Computed values

When Pd₃V₂S₈ in P-3m1, No. 164 is calculated with PET-MAD-S 1.6+D3(BJ) (machine-learned potential) (remark: doubtful: it relaxed to a cell whose proportions differ from the given one's by over 8%; without LO-TO splitting), the maximum zone-center phonon frequency (no LO-TO splitting) is 532 cm⁻¹.